Simulation summary

[ωB97M-V/SMD//B3LYP-D4] the aqueous cleavage of the Ge-N bond of GeF3-NH2 (a cluster model of the oxidised surface of a nitride of Ge) by H2O2 (keeping its O-O bond), 3 further explicit waters, etchant at 1 mol/L, associative path (remark: this method missed its lab check): Gibbs energy of the fourth intermediate relative to the separated reactants (adduct, 25 °C) = -68.5 kJ/mol, Gibbs energy of the fifth transition state relative to the separated reactants (Ge-N breaks and H transfer, 25 °C) = 16.7 kJ/mol, Gibbs energy of the product complex relative to the separated reactants (25 °C) = -63.2 kJ/mol
[PBE0-D3(BJ)/SMD//B3LYP-D4] HF/H3PO4-driven aqueous cleavage of the Si-N bond in the SiO_xN_y model cluster Si(OSiH3)(NH2)2-NHSiH3, explicit solvation by 3 extra waters, 1 molar etchant in preassociated form, associative channel (remark: this method missed its lab check): Gibbs energy of the fourth intermediate relative to the separated reactants (adduct, 25 °C) = -104.4 kJ/mol, Gibbs energy of the fifth transition state relative to the separated reactants (Si-N breaks, 25 °C) = -69.3 kJ/mol, Gibbs energy of the product complex relative to the separated reactants (25 °C) = -89.1 kJ/mol
[ωB97M-V/SMD//B3LYP-D4] cleavage of the Ge–O bond by H3PO4 in water for the Ge(OH)F2-OGe(OH)3 cluster model of GeO2, associative attack at 1 molar etchant, with 3 more water molecules included explicitly (remark: this method missed its lab check): Gibbs energy of the fourth intermediate relative to the separated reactants (adduct, 25 °C) = -6.7 kJ/mol
[ωB97M-V/C-PCM//B3LYP-D4] Si–N bond-breaking reaction between HF and SiF3-N(SiH3)2 (silicon nitride in the cluster approximation) under aqueous conditions, associative attack at 1 molar etchant, with 6 more water molecules included explicitly (remark: this method missed its lab check): Gibbs energy of the fourth intermediate relative to the separated reactants (adduct, 25 °C) = -14.8 kJ/mol, Gibbs energy of the fifth transition state relative to the separated reactants (Si-N breaks, 25 °C) = -1.1 kJ/mol, Gibbs energy of the product complex relative to the separated reactants (25 °C) = -25.5 kJ/mol